First-principles data

We ran DFT (PBEsol) on Rb4AuI2Cl (P2/m) (remark: without LO-TO splitting) and found that its highest zone-center phonon frequency is 98 cm⁻¹.
When BaAuSn (P63/mmc) (+1.5% biaxial strain in the (11-20) plane, other dimensions held) is calculated with HSEsol (remark: without LO-TO splitting), the highest zone-center phonon frequency is 148 cm⁻¹.
We ran MACE-MPA-0 (machine-learned potential) on WTi$_{5}$N$_{3}$ (P3m1, trigonal) (remark: without LO-TO splitting) and found that its highest zone-center phonon frequency is 506 cm⁻¹.
We ran HSE06 hybrid DFT on LaNiO2 (P4/mmm) (-0.8% biaxial strain in the (001) plane) (remark: doubtful; without LO-TO splitting) and found that its highest zone-center phonon frequency is 579 cm⁻¹.
When CoPt2Cu (P4/mmm) is calculated with r2SCAN meta-GGA (remark: without LO-TO splitting), the highest zone-center phonon frequency is 253 cm⁻¹.
When NaSrP (P-62m) is calculated with DFT (PBEsol) (remark: without LO-TO splitting), the highest zone-center phonon frequency is 246 cm⁻¹.
When W3S8O (Cmmm) (at 8 GPa) is calculated with DFT (PBEsol) (remark: without LO-TO splitting), the highest zone-center phonon frequency is 611 cm⁻¹.
We ran DFT (PBEsol) on spinel MgV$_{2}$O$_{4}$ (Fd-3m, cubic) ((001)-plane biaxial strain: +3%, cell clamped out of plane) (remark: not the ground state; without LO-TO splitting) and found that its highest zone-center phonon frequency is 620 cm⁻¹.
We ran PET-MAD-S 1.6 (machine-learned potential) on GaAl$_{3}$Sb$_{4}$ (R3m, rhombohedral) (remark: without LO-TO splitting) and found that its highest zone-center phonon frequency is 322 cm⁻¹.
We ran HSE06+D3(BJ) on ScAs$_{3}$S$_{6}$ (R3m, rhombohedral) (in the ScAs$_{3}$Se$_{6}$ lattice) (remark: without LO-TO splitting) and found that its highest zone-center phonon frequency is 362 cm⁻¹.
When WMo$_{2}$C$_{3}$ (Amm2, orthorhombic) is calculated with PET-OMat-S (machine-learned potential) (remark: without LO-TO splitting), the highest zone-center phonon frequency is 649 cm⁻¹.
When GaSeS (Pmna, orthorhombic) is calculated with PET-MAD-S 1.6 (machine-learned potential) (remark: without LO-TO splitting), the highest zone-center phonon frequency is 401 cm⁻¹.
We ran r2SCAN meta-GGA on GdCuOSe (P4/nmm, tetragonal) (uniaxial strain ∥ [100]: +1.5%) (remark: without LO-TO splitting) and found that its highest zone-center phonon frequency is 497 cm⁻¹.
We ran DFT (PBEsol) on BaMnGe (P4/nmm, tetragonal) (remark: doubtful: it relaxed to a cell whose proportions differ from the given one's by over 8%; without LO-TO splitting) and found that its highest zone-center phonon frequency is 275 cm⁻¹.
When ScGa$_{2}$AlN$_{4}$ (Cmmm, orthorhombic) ((010)-plane biaxial strain: +1%) is calculated with PET-MAD-S 1.6 (machine-learned potential) (remark: without LO-TO splitting), the highest zone-center phonon frequency is 715 cm⁻¹.
We ran HSE06 hybrid DFT on B$_{3}$As$_{2}$Sb (P-4m2, tetragonal) (remark: without LO-TO splitting) and found that its highest zone-center phonon frequency is 716 cm⁻¹.
We ran HSE06 hybrid DFT on NaLi$_{2}$MoF$_{6}$ (R-3, rhombohedral) (remark: without LO-TO splitting) and found that its highest zone-center phonon frequency is 533 cm⁻¹.
When AuPt2Sn (P4/mmm) is calculated with r2SCAN meta-GGA (remark: without LO-TO splitting), the highest zone-center phonon frequency is 154 cm⁻¹.
When mohite (Cu$_{2}$SnS$_{3}$) (at 6 GPa) is calculated with DFT (PBEsol) (remark: without LO-TO splitting), the highest zone-center phonon frequency is 379 cm⁻¹.
We ran MACE-MPA-0 (machine-learned potential) on Ba$_{4}$SbCl$_{5}$ (Immm, orthorhombic) (remark: without LO-TO splitting) and found that its highest zone-center phonon frequency is 171 cm⁻¹.
We ran HSE06 hybrid DFT on FeCu$_{2}$Ga$_{4}$ (I4/mmm, tetragonal) ((100)-plane biaxial strain: -2%) (remark: without LO-TO splitting) and found that its highest zone-center phonon frequency is 320 cm⁻¹.
We ran r2SCAN meta-GGA on In$_{3}$GaAsPSb$_{2}$ (Cm, monoclinic) ((001)-plane biaxial strain: -1.5%) (remark: without LO-TO splitting) and found that its highest zone-center phonon frequency is 341 cm⁻¹.
When BaSrMgSb2 (Cmc21) is calculated with r2SCAN meta-GGA (remark: without LO-TO splitting), the highest zone-center phonon frequency is 244 cm⁻¹.
When Ge$_{7}$C (Amm2, orthorhombic) ((001)-plane biaxial strain: -0.8%) is calculated with PET-MAD-S 1.6 (machine-learned potential) (remark: without LO-TO splitting), the highest zone-center phonon frequency is 549 cm⁻¹.